Calculated properties

r2SCAN meta-GGA run on Ag2 S4 Sb1 Zn1 (space group I-4, no. 82) finished: Sb magnetic moment = 0.08 μ_B, S magnetic moment = 0.12 μ_B
r2SCAN+U+rVV10 run on Ce1 Cl8 Co2 Cs1 (space group R-3, no. 148) finished: Ce magnetic moment = 1.01 μ_B, Co magnetic moment = 2.56 μ_B
r2SCAN meta-GGA run on RhPd7 (space group Fm-3m) finished: Rh magnetic moment = 1.27 μ_B
r2SCAN meta-GGA run on NiRh3Ir12 (space group P4/mmm) finished: Ni magnetic moment = 0.88 μ_B
r2SCAN meta-GGA run on O9 Ru1 Sr3 Ti2 (space group P-3m1, no. 164) finished: Ti magnetic moment = -0.04 μ_B, Ru magnetic moment = 1.12 μ_B
r2SCAN meta-GGA run on Ca1 Co1 P1 Zn1 (space group P4/nmm, no. 129) finished: Co magnetic moment = 0.51 μ_B
r2SCAN meta-GGA run on Ag1 F6 Li1 Rh1 (space group P-31c, no. 163) finished: Ag magnetic moment = 0.28 μ_B, Rh magnetic moment = 0.35 μ_B, F magnetic moment = 0.05 μ_B
r2SCAN+rVV10 run on C34H30N2NiO12 (space group P-1) finished: N magnetic moment = 0.04 μ_B, Ni magnetic moment = 1.66 μ_B